Simulation summary

crystal	symmetry	method	remark	energy of mixing from GeSiN2O and TiSiN2O in the Cm structure [meV/atom]
GeN4O2Si2Ti	P1	HSE06 hybrid DFT	doubtful: it includes the strain energy of another functional's geometry	23.12